| Formula | Case | Method | Remark | Bader charge of the reacting Si atom at the transition state [e] | Bader charge of the reacting H atom at the transition state [e] |
|---|---|---|---|---|---|
| methylated a-SiO2 slab modeling SiOCH, bearing 2.8 Si-CH3 groups and 1.4 OH groups per nm² | reaction C4H7O2* + H* → nPrCOOH at a full inhibitor layer of butanoic acid (bound by nPrCOOH + OH* → C4H7O2* + H2O; 0.7 per nm²), slab cell with a surface area of 1.45 nm² | r2SCAN+rVV10 | one patch of a glass that a learned potential made; the saddle may be that of another motion; the slab may have a lower form | 3.34 | 0.62 |